When monoclinic PtNi2 intermetallic [P2_1/m, No. 11] (ferromagnetic configuration) is calculated with r2SCAN, the net moment is 0.66 μB/atom. When Mo2FeB2 [P4/mbm] (+2% uniaxial strain along [100], other dimensions held) is calculated with PBEsol, the net moment is 0.36 μB/atom. When cubic Eu3Ir4Pb4 intermetallic [I-43m, No. 217] is calculated with PBE+U, the net moment is 1.94 μB/atom. When hexagonal iron boride (FeB2) [P6/mmm, No. 191] (-2.4% [0001] uniaxial strain) is calculated with PBEsol, the net moment is 0.16 μB/atom. We ran BLYP on orthorhombic hafnium vanadium oxide (HfV3O8) [Pmmm, No. 47] (biaxial ε∥ = +4.5%, (001) plane) and found that its net moment is 0.25 μB/atom. When Tl3CeF6 [Fm-3m] (at 2 GPa) is calculated with HSE06, the net moment is 0.10 μB/atom. We ran r2SCAN on monoclinic vanadium selenide (V3Se4) [C2/m, No. 12] (biaxial ε∥ = +2%, (001) plane) and found that its net moment is 0.67 μB/atom. We ran PBEsol on orthorhombic Sb2AlFeO6 [Pmm2, No. 25] (remark: not the ground state) and found that its net moment is 0.50 μB/atom. When BiMn2ScO6 [R3] (-0.8% biaxial strain in the (0001) plane) is calculated with LDA+U, the net moment is 0.80 μB/atom. When cubic MnAuNiIn intermetallic [F-43m, No. 216] ([110]–[001] shear strain: +3.38%) is calculated with PBEsol, the net moment is 1.00 μB/atom. We ran PBE on Hf4CrCN4 [R3m] and found that its net moment is 0.21 μB/atom. When a nanosheet of bismuth vanadium bromide (BiVBr6) (uniaxial strain of +2% parallel to the shortest primitive vector) is calculated with PBE, the net moment is 0.25 μB/atom. When tetragonal Fe2RhCoAl4 intermetallic [P4/mmm, No. 123] is calculated with PBE, the net moment is 0.14 μB/atom. We ran PBE on Mn3Al4Si2 [C2] and found that its net moment is 0.11 μB/atom. When ScTaFe3Pt3 [P-4m2] is calculated with PBE, the net moment is 0.71 μB/atom. When ilmenite-type MnGeO3 (+2% [0001] uniaxial strain) is calculated with PBEsol, the net moment is 0.00 μB/atom. When Cr3Mn3Ag4O12 [F222] is calculated with PBE+U, the net moment is 1.00 μB/atom. We ran PBE on orthorhombic rubidium manganese selenide (Rb2MnSe2) [Ibam, No. 72] and found that its net moment is 1.00 μB/atom. We ran PBE+U on Gd2Re3Ge2Si2 [P21/c] and found that its net moment is 1.56 μB/atom. When RhCo [R-3m] (at 3 GPa) is calculated with rSCAN, the net moment is 1.36 μB/atom. We ran PBEsol on rhombohedral Fe2CoNi2 intermetallic [R-3m, No. 166] and found that its net moment is 1.57 μB/atom. We ran LDA on CaRhO3 [Cmcm] and found that its net moment is 0.12 μB/atom. When orthorhombic Fe2RhCo intermetallic [Cmmm, No. 65] (biaxial ε∥ = +1.5%, (100) plane) is calculated with PW91, the net moment is 2.09 μB/atom. When LaFeS3 [Pm-3m] is calculated with PBE, the net moment is 0.57 μB/atom.